Simulation summary

With DFT-HSE06, we obtain for pyrochlore Hf2La2O7 (space group Fd-3m) a volume per atom of 14.2 A^3/atom.
With DFT-r2SCAN, we obtain for Al2BeC2 (space group I-4) a volume per atom of 10.4 A^3/atom.
With r²SCAN+rVV10, we obtain for CuSrBaH4F (space group Ama2) a volume per atom of 14.9 A^3/atom.
Calculations on PtPdOs3Ru5 (space group Pm) with HSE06+D3 yield a volume per atom of 13.3 A^3/atom.